Calculated properties

GGA-PBE gives C3 Hf2 Ti1 in P2/m a density of states within about 0.4 eV of the Fermi energy of 0.144 states/eV per atom.